Calculations on a-Hf–Zr–Si–O (17 at.% Hf, 9.7 at.% Zr, 6.7 at.% Si and 66.7 at.% O) with r2SCAN+rVV10 (remark: a learned potential made the glass) yield a mass per unit volume of 6.792 g/cm^3, a Young's modulus of 126 GPa, a mean cation coordination number of 5.90, an average bond length d_avg of 2.048 angstrom and a ΔEf of -3.53 eV/atom.
With r2SCAN+rVV10, we obtain for a-Zn–Sn–Mg–O (25.1 at.% Zn, 13.4 at.% Sn, 4.8 at.% Mg and 56.7 at.% O) (remark: a learned potential made the glass) a mass per unit volume of 5.807 g/cm^3, a Young's modulus of 109 GPa, a mean cation coordination number of 4.83, an average bond length d_avg of 2.025 angstrom and a ΔEf of -1.77 eV/atom.
With r2SCAN+rVV10, we obtain for amorphous Hf71Al24Y5 oxide (remark: a learned potential made the glass) a mass per unit volume of 8.222 g/cm^3, a Young's modulus of 159 GPa, a mean cation coordination number of 6.06, an average bond length d_avg of 2.061 angstrom and a ΔEf of -3.64 eV/atom.
With a learned potential, we obtain for a-Si–Mg–O (28.3 at.% Si, 7.5 at.% Mg and 64.2 at.% O) a density (d) of 2.325 g/cm^3, a number of atoms per unit volume of 69.84 atoms/nm³ and a mean cation coordination number of 4.115.
With r2SCAN+rVV10, we obtain for a-Si–Zn–O (23.1 at.% Si, 15.4 at.% Zn and 61.5 at.% O) (remark: a learned potential made the glass) a mass per unit volume of 3.231 g/cm^3, a Young's modulus of 67.7 GPa, a mean cation coordination number of 4.03, an average bond length d_avg of 1.768 angstrom and a ΔEf of -2.52 eV/atom.
With a learned potential, we obtain for amorphous Al50La41Si9 oxide a density (d) of 4.489 g/cm^3, a number of atoms per unit volume of 70.40 atoms/nm³ and a mean cation coordination number of 5.357.
With r2SCAN+rVV10, we obtain for a-Ta–Al–Zr–Si–O (18.4 at.% Ta, 5.6 at.% Al, 5.6 at.% Zr, 1.6 at.% Si and 68.8 at.% O) (remark: a learned potential made the glass) a mass per unit volume of 6.450 g/cm^3, a Young's modulus of 95.5 GPa, a mean cation coordination number of 5.49, an average bond length d_avg of 1.960 angstrom and a ΔEf of -3.15 eV/atom.
With r2SCAN+rVV10, we obtain for amorphous Si57Al35Zr8 oxynitride with 55% N (remark: a learned potential made the glass) a mass per unit volume of 3.221 g/cm^3, a Young's modulus of 176 GPa, a mean cation coordination number of 4.25, an average bond length d_avg of 1.804 angstrom and a ΔEf of -1.97 eV/atom.
With r2SCAN+rVV10, we obtain for a-In–Ga–Si–Ge–O (11.4 at.% In, 10 at.% Ga, 10 at.% Si, 5.5 at.% Ge and 63.1 at.% O) (remark: a learned potential made the glass) a mass per unit volume of 4.826 g/cm^3, a Young's modulus of 95.6 GPa, a mean cation coordination number of 4.74, an average bond length d_avg of 1.913 angstrom and a ΔEf of -2.17 eV/atom.
With r2SCAN+rVV10, we obtain for a-In–Al–Zr–O (22.2 at.% In, 11.7 at.% Al, 5.1 at.% Zr and 61 at.% O) (remark: a learned potential made the glass) a mass per unit volume of 5.709 g/cm^3, a Young's modulus of 120 GPa, a mean cation coordination number of 5.38, an average bond length d_avg of 2.060 angstrom and a ΔEf of -2.47 eV/atom.
With r²SCAN, we obtain for a-ZrBN (atomic ratio Zr:B:N = 67:10:23) (remark: a learned potential made the glass) a mass per unit volume of 6.339 g/cm^3, a mean coordination number of 10.6, an average bond length d_avg of 2.876 angstrom and a ΔEf of -0.821 eV/atom.
Calculations on a-Ta–Zn–O (24.4 at.% Ta, 7.3 at.% Zn and 68.3 at.% O) with r2SCAN+rVV10 (remark: a learned potential made the glass) yield a mass per unit volume of 7.237 g/cm^3, a Young's modulus of 94.5 GPa, a mean cation coordination number of 5.28, an average bond length d_avg of 1.967 angstrom and a ΔEf of -2.82 eV/atom.
Calculations on a-GeAsTe (atomic ratio Ge:As:Te = 43:26:31) with r2SCAN+rVV10 (remark: a learned potential made the glass) yield a mass per unit volume of 5.265 g/cm^3, a Young's modulus of 32.3 GPa, a mean coordination number of 3.13, an average bond length d_avg of 2.578 angstrom and a ΔEf of 0.0897 eV/atom.
With r2SCAN+rVV10, we obtain for a-Sn–Si–Ga–O (23.7 at.% Sn, 7.1 at.% Si, 3 at.% Ga and 66.2 at.% O) (remark: a learned potential made the glass) a mass per unit volume of 5.411 g/cm^3, a Young's modulus of 99.9 GPa, a mean cation coordination number of 5.25, an average bond length d_avg of 1.980 angstrom and a ΔEf of -1.97 eV/atom.
Calculations on CoNiB amorphous alloy (atomic ratio Co:Ni:B = 65:17:18) with r²SCAN (remark: a learned potential made the glass) yield a mass per unit volume of 8.422 g/cm^3, a mean coordination number of 12.1, an average bond length d_avg of 2.406 angstrom and a ΔEf of 0.0444 eV/atom.
With r²SCAN, we obtain for FeNbCo amorphous alloy (atomic ratio Fe:Nb:Co = 67:20:13) (remark: a learned potential made the glass) a mass per unit volume of 8.121 g/cm^3, a mean coordination number of 12.7, an average bond length d_avg of 2.660 angstrom and a ΔEf of 0.110 eV/atom.
Calculations on amorphous Ge22.5Sb13Se64.5 with a learned potential yield a density (d) of 4.372 g/cm^3, a number of atoms per unit volume of 31.68 atoms/nm³ and a mean coordination number of 2.617.
With a learned potential, we obtain for a-Si–Sc–O–N (28.6 at.% Si, 7.1 at.% Sc, 57.2 at.% O and 7.1 at.% N) a density (d) of 2.551 g/cm^3, a number of atoms per unit volume of 71.86 atoms/nm³ and a mean cation coordination number of 4.256.
Calculations on a-Hf–Si–Zr–O (19.7 at.% Hf, 10 at.% Si, 3.7 at.% Zr and 66.7 at.% O) with r2SCAN+rVV10 (remark: a learned potential made the glass) yield a mass per unit volume of 6.790 g/cm^3, a Young's modulus of 119 GPa, a mean cation coordination number of 5.66, an average bond length d_avg of 2.011 angstrom and a ΔEf of -3.47 eV/atom.
With r²SCAN, we obtain for amorphous Zr67W28Ir5 (remark: a learned potential made the glass) a mass per unit volume of 9.788 g/cm^3, a mean coordination number of 12.5, an average bond length d_avg of 3.098 angstrom and a ΔEf of 0.0708 eV/atom.
With r2SCAN+rVV10, we obtain for a-GeSbSe (atomic ratio Ge:Sb:Se = 25:9:66) (remark: a learned potential made the glass) a mass per unit volume of 4.305 g/cm^3, a Young's modulus of 15.3 GPa, a mean coordination number of 2.61, an average bond length d_avg of 2.431 angstrom and a ΔEf of -0.201 eV/atom.
Calculations on a-Si–Sc–O–N (25.9 at.% Si, 10.1 at.% Sc, 58.3 at.% O and 5.8 at.% N) with a learned potential yield a density (d) of 2.652 g/cm^3, a number of atoms per unit volume of 72.83 atoms/nm³ and a mean cation coordination number of 4.392.
Calculations on a-Si–B–Al–O (21.4 at.% Si, 7.9 at.% B, 6.4 at.% Al and 64.3 at.% O) with r2SCAN+rVV10 (remark: a learned potential made the glass) yield a mass per unit volume of 2.181 g/cm^3, a Young's modulus of 56.6 GPa, a mean cation coordination number of 3.78, an average bond length d_avg of 1.598 angstrom and a ΔEf of -2.89 eV/atom.
With r2SCAN+rVV10, we obtain for a-SbTeSe (atomic ratio Sb:Te:Se = 10:57:33) (remark: a learned potential made the glass) a mass per unit volume of 5.477 g/cm^3, a Young's modulus of 18.3 GPa, a mean coordination number of 2.30, an average bond length d_avg of 2.718 angstrom and a ΔEf of 0.0484 eV/atom.